| crystal | space group | system | method | remark | specific surface energy [J m-2] |
|---|---|---|---|---|---|
| SrCl2 | Pnnm | (010) surface, 16.6 Å film | GGA-PBEsol | - | 0.26 |
| delta′-niobium mononitride(10-10) slab | P63/mmc | 7.6 Å film | DFT-LDA | - | 2.71 |
| Li4Ag2PbBi(11-20) slab | R3m | 9.4 Å film | r2SCAN+SOC | doubtful: it includes the strain energy of another functional's geometry | 0.54 |
| PtCu2 | P21/m | (010) surface, 6.7 Å film | MEAM (force field) | - | 1.76 |
| epsilon-Au3In(100) slab | - | 7.1 Å film | r²SCAN | doubtful: it includes the strain energy of another functional's geometry | 0.68 |
| Hf2TiC3(110) slab | I4/mmm | 9.1 Å film | GGA-PBEsol | - | 1.87 |
| rutile hafnium dioxide(001) slab | P42/mnm | 4.8 Å film | GGA-PBEsol | - | 2.39 |
| Ga2AlP3(100) slab | Imm2 | 3.9 Å film | GGA-PBEsol | - | 0.74 |
| YScN2(110) slab | P4/mmm | 4.7 Å film | DFT-LDA | doubtful: it includes the strain energy of another functional's geometry | 1.20 |
| Cs2FI(100) slab | P4/mbm | 17.4 Å film | GGA-PBEsol | - | 0.13 |
| ordered Mg0.5Zn0.5O(100) slab | Cmmm | 3.9 Å film | GGA-PBE | doubtful: it includes the strain energy of another functional's geometry | 3.03 |
| Al2InGaTe3Se(010) slab | Immm | 8.8 Å film | DFT-LDA | doubtful: it includes the strain energy of another functional's geometry | 0.42 |